PBEsol+DMFT gives Ni3Co (space group P63/mmc) (+1.2% biaxial strain in the (0001) plane) a maximum long-time d-shell magnetic moment in the paramagnetic phase of 1.257 μ_B, a largest instantaneous d-shell moment m_inst of 1.746 μ_B and a m*/m_band of 2.540. PBEsol+DMFT gives rhombohedral Ca2Co3Zn (space group R-3m) a maximum long-time d-shell magnetic moment in the paramagnetic phase of 0.673 μ_B, a largest instantaneous d-shell moment m_inst of 1.471 μ_B and a m*/m_band of 2.368. PBEsol+DMFT predicts that tetragonal Na2MnSiSe4 (space group P-4) ((100) biaxial strain, ε = -0.5%) has a maximum long-time d-shell magnetic moment in the paramagnetic phase of 4.753 μ_B and a largest instantaneous d-shell moment m_inst of 4.779 μ_B. PBEsol+DMFT gives LaMnIn5 (space group P4/mmm) (-0.5% biaxial strain in the (100) plane) a maximum long-time d-shell magnetic moment in the paramagnetic phase of 2.893 μ_B and a largest instantaneous d-shell moment m_inst of 3.180 μ_B. PBEsol+DMFT gives tetragonal dimolybdenum nitride (space group I41/amd) (uniaxial strain ε = +1.6% along [110]) a maximum long-time d-shell magnetic moment in the paramagnetic phase of 0.118 μ_B, a largest instantaneous d-shell moment m_inst of 1.735 μ_B and a m*/m_band of 1.148. PBEsol+DMFT predicts that orthorhombic Cr2HgN (space group Pmmn) (in the unit cell of Cr2AuN) has a maximum long-time d-shell magnetic moment in the paramagnetic phase of 0.816 μ_B, a largest instantaneous d-shell moment m_inst of 2.238 μ_B and a m*/m_band of 1.743. PBEsol+DMFT predicts that monoclinic Sr2Ni2As2N (space group C2/m) has a maximum long-time d-shell magnetic moment in the paramagnetic phase of 0.104 μ_B, a largest instantaneous d-shell moment m_inst of 1.083 μ_B and a m*/m_band of 1.242. PBEsol+DMFT gives trigonal BaRhWO6 (space group P312) a maximum long-time d-shell magnetic moment in the paramagnetic phase of 0.791 μ_B and a largest instantaneous d-shell moment m_inst of 1.402 μ_B. PBEsol+DMFT predicts that WC-type niobium nitride (space group P-6m2) (+4.5% shear, axes [0001] and [11-20]) has a maximum long-time d-shell magnetic moment in the paramagnetic phase of 0.000 μ_B, a largest instantaneous d-shell moment m_inst of 1.568 μ_B and a m*/m_band of 1.076. PBEsol+DMFT gives Hf3Zr3CoBi2 (space group P-62m) (-1% biaxial strain in the (0001) plane) a maximum long-time d-shell magnetic moment in the paramagnetic phase of 0.149 μ_B, a largest instantaneous d-shell moment m_inst of 1.456 μ_B and a m*/m_band of 1.057. PBEsol+DMFT predicts that orthorhombic Fe5Pt6Co (space group Cmmm) has a maximum long-time d-shell magnetic moment in the paramagnetic phase of 2.745 μ_B and a largest instantaneous d-shell moment m_inst of 2.925 μ_B. PBEsol+DMFT gives cubic YFeNi4 (space group F-43m) a maximum long-time d-shell magnetic moment in the paramagnetic phase of 2.763 μ_B and a largest instantaneous d-shell moment m_inst of 2.870 μ_B. PBEsol+DMFT predicts that hexagonal Hf2V3N5 (space group P-6m2) (in the unit cell of Nb2V3N5) has a maximum long-time d-shell magnetic moment in the paramagnetic phase of 0.118 μ_B, a largest instantaneous d-shell moment m_inst of 1.665 μ_B and a m*/m_band of 1.117. PBEsol+DMFT predicts that orthorhombic Mg2RhIn (space group Cmcm) has a maximum long-time d-shell magnetic moment in the paramagnetic phase of 0.042 μ_B, a largest instantaneous d-shell moment m_inst of 1.032 μ_B and a m*/m_band of 1.057. PBEsol+DMFT predicts that tetragonal FeRu2 (space group I4/mmm) has a maximum long-time d-shell magnetic moment in the paramagnetic phase of 0.983 μ_B, a largest instantaneous d-shell moment m_inst of 2.083 μ_B and a m*/m_band of 1.837. PBEsol+DMFT predicts that rhombohedral CrRuCo4Al2 (space group R-3m) has a maximum long-time d-shell magnetic moment in the paramagnetic phase of 2.673 μ_B and a largest instantaneous d-shell moment m_inst of 3.145 μ_B. PBEsol+DMFT predicts that trigonal LiCrSe2 (space group P-3m1) has a maximum long-time d-shell magnetic moment in the paramagnetic phase of 3.163 μ_B and a largest instantaneous d-shell moment m_inst of 3.368 μ_B. PBEsol+DMFT gives cubic chromium trioxide (space group Pm-3m) (remark: not the ground state) a maximum long-time d-shell magnetic moment in the paramagnetic phase of 2.759 μ_B and a largest instantaneous d-shell moment m_inst of 3.167 μ_B. PBEsol+DMFT predicts that tetragonal ScIrRuB2 (space group I-4m2) has a maximum long-time d-shell magnetic moment in the paramagnetic phase of 0.092 μ_B, a largest instantaneous d-shell moment m_inst of 1.486 μ_B and a m*/m_band of 1.050. PBEsol+DMFT gives tetragonal Ni3Sn (space group I4/mmm) a maximum long-time d-shell magnetic moment in the paramagnetic phase of 0.132 μ_B, a largest instantaneous d-shell moment m_inst of 0.979 μ_B and a m*/m_band of 1.518. PBEsol+DMFT predicts that trigonal VSn4S10 (space group P-3m1) has a maximum long-time d-shell magnetic moment in the paramagnetic phase of 1.100 μ_B, a largest instantaneous d-shell moment m_inst of 1.958 μ_B and a m*/m_band of 2.020. PBEsol+DMFT predicts that trigonal Co2AlSi2 (space group P-3m1) has a maximum long-time d-shell magnetic moment in the paramagnetic phase of 0.057 μ_B, a largest instantaneous d-shell moment m_inst of 1.284 μ_B and a m*/m_band of 1.182. PBEsol+DMFT predicts that SrCaRu2O6 (space group P4/mmm) (on the lattice of SrCaSn2O6) has a maximum long-time d-shell magnetic moment in the paramagnetic phase of 1.281 μ_B, a largest instantaneous d-shell moment m_inst of 1.881 μ_B and a m*/m_band of 2.695. PBEsol+DMFT predicts that Hf2MoC2N (space group Imm2) has a maximum long-time d-shell magnetic moment in the paramagnetic phase of 0.173 μ_B, a largest instantaneous d-shell moment m_inst of 1.758 μ_B and a m*/m_band of 1.099.